DFT results

Formula & Case & Functional & Remark & Result \\
\hline
hydroxylated ($\bar{1}$11) surface of monoclinic HfO$_{2}$ (2.3 terminal OH/nm², 2.3 bridging OH/nm², 2.3 H$_{2}$O/nm²) & O atom (bonded to Mo) of intact adsorbed MoO2Cl2, coverage 0.76 per nm² & PBEsol ΔSCF on r2SCAN+rVV10 geometries & its lab check passed, but had no case like this; a bond of the surface opens & O 1s BE (vs. E$_{vac}$ of the adsorbate-free surface, one-point calibration to experiment) 535.97 eV; ΔE$_{B}$(O 1s) relative to the substrate line 1.09 eV \\
Si$_{0.5}$Ge$_{0.5}$(100)(2×1) surface with one chlorine atom bonded to each end of every dimer & O atom (bonded to 2 Si of the surface) of adsorbed atomic O, coverage 0.82 per nm² & HSE06 ΔSCF on r2SCAN+rVV10 geometries & one random arrangement of the alloy; a bond of the surface opens & O 1s BE (vs. E$_{vac}$ of the adsorbate-free surface, one-point calibration to experiment) 537.12 eV \\
ZrO$_{2}$(001) (monoclinic, hydroxylated, bridging OH at 7.5 nm⁻²) & surface O atom (bonded to 2 Zr, and to Al of the adsorbate; 0.6 Å below the adsorbate-free surface's top heavy atom) beside the adsorbed product of the step O-H* + AlCl3 → O-AlCl2* + HCl, coverage 0.93 per nm² & PBEsol ΔSCF on r2SCAN+rVV10 geometries & its lab check passed, but had no case like this; the product may have lower forms & O 1s BE (vs. E$_{vac}$ of the adsorbate-free surface, one-point calibration to experiment) 535.16 eV; ΔE$_{B}$(O 1s) relative to the substrate line 0.02 eV \\
pristine bixbyite-type In$_{2}$O$_{3}$(111) & surface O atom (bonded to 3 In, and to Si of the adsorbate; 0.2 Å above the adsorbate-free surface's top heavy atom) beside reacted SiH2Cl2 (split into ClH2Si (on O) and Cl (on In)), coverage 0.56 per nm² & PBEsol ΔSCF on r2SCAN+rVV10 geometries & its lab check passed, but had no case like this; other products may be lower & O 1s BE (vs. E$_{vac}$ of the adsorbate-free surface, one-point calibration to experiment) 536.76 eV; ΔE$_{B}$(O 1s) relative to the substrate line 1.65 eV \\
(101) facet of SiO$_{2}$ in the α-cristobalite phase capped with 4.9 OCH$_{3}$ per nm² & surface O atom (bonded to Si, and to In of the adsorbate; 1.2 Å below the adsorbate-free surface's top heavy atom) beside reacted InMe3 (split into C2H6In (on O) and C2H6 (with CH3 from the slab, with no bond to the surface)), coverage 0.61 per nm² & HSE06 ΔSCF on r2SCAN+rVV10 geometries & its lab check passed, but had no case like this; other products may be lower & O 1s BE (vs. E$_{vac}$ of the adsorbate-free surface, one-point calibration to experiment) 534.95 eV; ΔE$_{B}$(O 1s) relative to the substrate line -1.85 eV \\
hydroxylated wurtzite ZnO(0001) with a bridging OH density of 5.6 × 10¹⁴ cm⁻² & surface O atom (bonded to H and 2 Zn; accepting an H bond from O; 0.2 Å above the adsorbate-free surface's top heavy atom) beside the adsorbed product of the step O-H* + SnMe(NMe2)3 → O-SnMe(NMe2)2* + HNMe2, coverage 0.92 per nm² & r2SCAN ΔSCF on r2SCAN+rVV10 geometries & its lab check passed, but had no case like this; the slab has an unscreened polarization field; the slab's own field lowers the top's lines by roughly 0.2 eV against the substrate's; the product may have lower forms & O 1s BE (vs. E$_{vac}$ of the adsorbate-free surface, one-point calibration to experiment) 534.53 eV; ΔE$_{B}$(O 1s) relative to the substrate line 1.26 eV; O 1s initial-state shift vs. the substrate line 0.27 eV \\
bare amorphous InGaZnO4 & surface O atom (bonded to 3 Zn, and to Hf of the adsorbate; 1.6 Å below the adsorbate-free surface's top heavy atom) beside the adsorbed product of the step Hf(NMe2)3* → Hf(NMe2)2* + NMe2* (earlier: Hf(NMe2)4 dissociates at its bond to NMe2), coverage 0.86 per nm² & r2SCAN ΔSCF on r2SCAN+rVV10 geometries & its lab check passed, but had no case like this; one small patch, and a learned potential made the glass; the product may have lower forms & O 1s BE (vs. E$_{vac}$ of the adsorbate-free surface, one-point calibration to experiment) 535.92 eV; ΔE$_{B}$(O 1s) relative to the substrate line -0.12 eV; O 1s initial-state shift vs. the substrate line -0.08 eV; final-state relaxation term in BE(O 1s) − BE(substrate O 1s) -0.04 eV \\
clean (0001) surface of β-Si$_{3}$N$_{4}$ & O atom (bonded to C, and to Si of the surface; one of 2 alike) of intact adsorbed Mo(CO)6, coverage 0.67 per nm² & HSE06 ΔSCF on r2SCAN+rVV10 geometries & its lab check passed, but had no case like this; the surface is metastable, as it has a lower form; at best metastable, as a reacted form is lower & O 1s BE (vs. E$_{vac}$ of the adsorbate-free surface, one-point calibration to experiment) 538.03 eV \\
Mo(110)/m-HfO$_{2}$(010)/Mo(110) (+5.6 O/nm²) & added O atom (bonded to 1 Hf at 1.98 Å and 2 Mo at 2.00 to 2.06 Å; 1.5 Å outside the electrode's outer plane) at interstitial O (1.5 Å outside the electrode's outer plane) in a stack & PBEsol ΔSCF on r2SCAN geometries & atoms' shifts narrowly missed their lab check; one small model of the interface; the oxide's binding energies are probably too high & O 1s BE (vs. E$_{F}$, calibrated to one measured line) 530.43 eV \\
Ge(100)-(2×1):H,OH with one of each on every dimer and all OH along the same edge of the row & surface O atom (bonded to H and Ge, and to Zr of the adsorbate; 0.1 Å above the adsorbate-free surface's top heavy atom) beside reacted ZrCl4 (split into Cl3HOZr (with OH from the slab, on O) and Cl (on Ge)), coverage 0.78 per nm² & PBEsol ΔSCF on r2SCAN+rVV10 geometries & its lab check passed, but had no case like this; other products may be lower & O 1s BE (vs. E$_{vac}$ of the adsorbate-free surface, one-point calibration to experiment) 536.93 eV \\
orthorhombic Hf$_{0.5}$Zr$_{0.5}$O$_{2}$ MIM structure (W(001) electrodes, O excess of 6.0 atoms/nm²) & O atom (bonded to 1 Hf at 2.05 Å and 2 W at 2.07 to 2.14 Å; 0.1 Å from the defect's centre; 1.4 Å outside the electrode's outer plane that the polarization points away from) at an O vacancy (1.4 Å outside the electrode's outer plane that the polarization points away from) in a stack & r2SCAN ΔSCF & atoms' shifts narrowly missed their lab check; one small model of the interface; the stack has a lower, rebuilt form; atoms move off their sites; the defect has rebonded away from its first site; the oxide's binding energies are probably too high & O 1s BE (vs. E$_{F}$, calibrated to one measured line) 530.54 eV \\
hydroxylated β-Ga$_{2}$O$_{3}$(010) surface with 5.8 terminal and 5.8 bridging OH groups per nm² & surface O atom (bonded to 2 Ga, and to Sn of the adsorbate; 1.7 Å below the adsorbate-free surface's top heavy atom; one of 2 alike) beside the adsorbed product of the step O-H* + O-Sn(NMe2)3* → (O)2Sn(NMe2)2* + HNMe2 (earlier: Sn(NMe2)4 binds at O-H and loses NMe2 as HNMe2), coverage 0.73 per nm² & r2SCAN ΔSCF on r2SCAN+rVV10 geometries & its lab check passed, but had no case like this; the product may have lower forms & O 1s BE (vs. E$_{vac}$ of the adsorbate-free surface, one-point calibration to experiment) 535.38 eV; ΔE$_{B}$(O 1s) relative to the substrate line -0.36 eV; O 1s initial-state shift vs. the substrate line -0.27 eV; final-state relaxation term in BE(O 1s) − BE(substrate O 1s) -0.09 eV \\
hydroxylated α-Al$_{2}$O$_{3}$(0001) (15.3 bridging OH/nm²) & surface O atom (bonded to 2 Al, and to Sb of the adsorbate; accepting an H bond from O; 0.1 Å above the adsorbate-free surface's top heavy atom) beside the adsorbed product of the step O-H* + Sb(NMe2)3 → O-Sb(NMe2)2* + HNMe2, coverage 0.73 per nm² & r2SCAN ΔSCF on r2SCAN+rVV10 geometries & its lab check passed, but had no case like this; the product may have lower forms; less sure, as electrons probably drifted into a level that the hole pulls down & O 1s BE (vs. E$_{vac}$ of the adsorbate-free surface, one-point calibration to experiment) 534.43 eV; ΔE$_{B}$(O 1s) relative to the substrate line 0.19 eV; final-state relaxation term in BE(O 1s) − BE(substrate O 1s) -0.28 eV \\
bare Cu2O(111) & surface O atom (bonded to 3 Cu, and to Si of the adsorbate; 0.1 Å above the adsorbate-free surface's top heavy atom) beside reacted Si(nPr)Cl3 (split into C3H7Cl2Si (on Cu and O) and Cl (on Cu)), coverage 0.81 per nm² & r2SCAN ΔSCF on r2SCAN+rVV10 geometries & its lab check passed, but had no case like this; another termination may be more stable; the surface is metastable, as it has a lower form; includes a rearrangement of the slab; other products may be lower & O 1s BE (vs. E$_{vac}$ of the adsorbate-free surface, one-point calibration to experiment) 537.14 eV; ΔE$_{B}$(O 1s) relative to the substrate line 1.40 eV; O 1s initial-state shift vs. the substrate line 0.63 eV; final-state relaxation term in BE(O 1s) − BE(substrate O 1s) 0.77 eV \\
OH-terminated amorphous Ta$_{2}$O$_{5}$ (4.7 OH nm⁻²) & surface O atom (bonded to 2 Ta, and to Ti of the adsorbate; 1.8 Å below the adsorbate-free surface's top heavy atom) beside the adsorbed product of the step O-H* + Ti(OiPr)4 → O-Ti(OiPr)3* + iPrOH, coverage 0.79 per nm² & r2SCAN ΔSCF on r2SCAN+rVV10 geometries & its lab check passed, but had no case like this; one small patch, and a learned potential made the glass; the surface is metastable, as it has a lower form; the product may have lower forms & O 1s BE (vs. E$_{vac}$ of the adsorbate-free surface, one-point calibration to experiment) 534.95 eV; ΔE$_{B}$(O 1s) relative to the substrate line -0.28 eV; O 1s initial-state shift vs. the substrate line -0.28 eV; final-state relaxation term in BE(O 1s) − BE(substrate O 1s) 0.00 eV \\
pristine bixbyite-type Y$_{2}$O$_{3}$(111) & O atom (bonded to C, and to Y of the surface) of intact adsorbed HCOOH, coverage 0.52 per nm² & HSE06 ΔSCF on r2SCAN+rVV10 geometries & its lab check passed, but had no case like this; at best metastable, as a reacted form is lower & O 1s BE (vs. E$_{vac}$ of the adsorbate-free surface, one-point calibration to experiment) 535.31 eV; ΔE$_{B}$(O 1s) relative to the substrate line 1.56 eV \\
pristine Ir(111) & O atom (in C10H9Co2O4; bonded to C; O-C 1.17 Å; one of 2 alike) of reacted dicobalt hexacarbonyl tert-butylacetylene (split into C10H9Co2O4 (on Ir), 2 × CO (on Ir) and H (on Ir)), coverage 0.63 per nm² & PBEsol ΔSCF on r2SCAN+rVV10 geometries & its lab check passed, but had no case like this; other products may be lower & O 1s binding energy (referenced to the Fermi level, calibrated to one measured line) 531.01 eV \\
hydroxylated rutile SnO$_{2}$(110) with terminal OH groups at 4.7 per nm² and bridging OH groups at 4.7 per nm² & surface O atom (bonded to H and Sn, and to Ga of the adsorbate; donating an H bond to O; 0.1 Å above the adsorbate-free surface's top heavy atom) beside the adsorbed product of the step O-GaMe2* + H2O → O-GaMe(OH)* + CH4 (earlier: GaMe3 binds at O-H and loses Me as CH4), coverage 0.78 per nm² & r2SCAN ΔSCF on r2SCAN+rVV10 geometries & its lab check passed, but had no case like this; the product may have lower forms & O 1s BE (vs. E$_{vac}$ of the adsorbate-free surface, one-point calibration to experiment) 537.50 eV; ΔE$_{B}$(O 1s) relative to the substrate line 1.50 eV; O 1s initial-state shift vs. the substrate line 0.50 eV; final-state relaxation term in BE(O 1s) − BE(substrate O 1s) 1.00 eV \\